alpha-Sr2VO4 [I4/mmm] | AM05 | density of states within about 0.2 eV of the Fermi energy: 0.320 states/eV per atom | near-E_F spin polarization: 80.11 % | highest spin magnetic moment among all atomic sites: 0.697 μ_B
Ta2WSi6 [C222, #21] | DFT-PBE | density of states within about 0.2 eV of the Fermi energy: 0.283 states/eV per atom
Sc2BC2 [I4/mmm, #139], (110) surface plane, 9.4 Å thick | DFT (LDA) | density of states within about 0.2 eV of the Fermi energy: 0.328 states/eV per atom
L10 MnGa [P4/mmm, #123] | DFT (r2SCAN) | density of states within about 0.2 eV of the Fermi energy: 0.487 states/eV per atom | average Fermi velocity: 5.296 10⁵ m/s | near-E_F spin polarization: -23.30 % | highest spin magnetic moment among all atomic sites: 2.962 μ_B
FeB-type TiSi [Pnma] | DFT (r2SCAN) | density of states within about 0.2 eV of the Fermi energy: 0.277 states/eV per atom
Mo (molybdenum), (110) surface plane, 6.7 Å thick | optB86b-vdW | density of states within about 0.2 eV of the Fermi energy: 1.036 states/eV per atom
NbH, (001) film, about 8 Å thick | optB88-vdW | density of states within about 0.2 eV of the Fermi energy: 0.789 states/eV per atom
HfWO4 [Cmmm, #65], (010) surface plane, 13.9 Å thick | DFT (r2SCAN) | density of states within about 0.2 eV of the Fermi energy: 0.587 states/eV per atom
L12 ScIn3 [Pm-3m, #221] | DFT (r2SCAN) (remark: doubtful) | density of states within about 0.2 eV of the Fermi energy: 0.471 states/eV per atom | average Fermi velocity: 6.011 10⁵ m/s
Ru3Rh4 [C2/m, #12], (100) surface plane, 4.5 Å thick | DFT-PBE | density of states within about 0.2 eV of the Fermi energy: 1.598 states/eV per atom
SnSiGe2 [R3m, #160] | optB86b-vdW (remark: doubtful) | density of states within about 0.2 eV of the Fermi energy: 0.056 states/eV per atom
HfZrRu2Sb2 [R3m, #160], (11-20) surface plane, 4.4 Å thick | DFT-PBE | density of states within about 0.2 eV of the Fermi energy: 0.904 states/eV per atom
TiAl [P-6m2], (11-20) surface, 8.6 Å film | DFT-PBE | density of states within about 0.2 eV of the Fermi energy: 0.927 states/eV per atom
NbIrSi [Pnma], (100) surface, 9.6 Å film | DFT-PBEsol | density of states within about 0.2 eV of the Fermi energy: 0.498 states/eV per atom
WMoSi4 [C2/m, #12] | DFT-PBE | density of states within about 0.2 eV of the Fermi energy: 0.089 states/eV per atom
Sn4As3 [R-3m, #166] | DFT-PBE (remark: doubtful) | density of states within about 0.2 eV of the Fermi energy: 0.359 states/eV per atom
LaPd2Sb2 [P4/nmm, #129] | DFT-PBE | density of states within about 0.2 eV of the Fermi energy: 0.334 states/eV per atom
MoPI [P6_3mc, #186], nanosheet, thickness of 2 layers | DFT (LDA) | density of states within about 0.2 eV of the Fermi energy: 0.484 states/eV per atom
B2 ScRu, (110) surface plane, 4.5 Å thick | DFT-PBEsol | density of states within about 0.2 eV of the Fermi energy: 1.693 states/eV per atom
W2GeSi3, slab cut parallel to the (010) plane, thickness ≈ 12 Å, indexed as {110} in the underlying tetragonal cell, Hf substituted for the outermost Ge | DFT-PBEsol | density of states within about 0.2 eV of the Fermi energy: 0.666 states/eV per atom
CuO [P42/mmc], (101) surface, 7.7 Å film | DFT-PBEsol | density of states within about 0.2 eV of the Fermi energy: 0.717 states/eV per atom
AgSn2 [I4/mmm], (110) surface, 9.1 Å film | DFT-PBEsol (remark: doubtful) | density of states within about 0.2 eV of the Fermi energy: 0.525 states/eV per atom
TaNbN2 [P-6m2, #187], (11-20) surface plane, 7.4 Å thick | DFT-PBEsol | density of states within about 0.2 eV of the Fermi energy: 0.476 states/eV per atom
L12 NbZn3, (111) surface plane, 9.1 Å thick | DFT-PBE | density of states within about 0.2 eV of the Fermi energy: 0.697 states/eV per atom
PtAu, slab cut parallel to the (110) plane, around 12 Å thick, {100} surface in the parent cubic setting | PW91 | density of states within about 0.2 eV of the Fermi energy: 0.934 states/eV per atom
Ta4N5 [I4/m], (001) surface, 8.5 Å film | DFT-PBEsol | density of states within about 0.2 eV of the Fermi energy: 0.356 states/eV per atom
L12 MnNi3, (111) surface plane, 4.1 Å thick | DFT-PBE | density of states within about 0.2 eV of the Fermi energy: 1.115 states/eV per atom | near-E_F spin polarization: -59.47 % | highest spin magnetic moment among all atomic sites: 3.661 μ_B
RuAl (ruthenium aluminide), slab cut parallel to the (110) plane, thickness ~12 Å, Mg replacing the outermost Al atoms | DFT (LDA) | density of states within about 0.2 eV of the Fermi energy: 1.048 states/eV per atom
Pd [Fm-3m], (001) surface, 17.6 Å film | DFT (r2SCAN) | density of states within about 0.2 eV of the Fermi energy: 2.011 states/eV per atom
Ag (silver), slab cut parallel to the (001) plane, thickness ~12 Å, Pt replacing the outermost Ag atoms | revPBE | density of states within about 0.2 eV of the Fermi energy: 0.617 states/eV per atom
Nb3B2 [P4/mbm, #127], (100) surface plane, 6.2 Å thick | DFT-PBEsol | density of states within about 0.2 eV of the Fermi energy: 0.835 states/eV per atom
PtZnSn2 [P-3m1, #164] | DFT-PBEsol | density of states within about 0.2 eV of the Fermi energy: 0.409 states/eV per atom | average Fermi velocity: 8.730 10⁵ m/s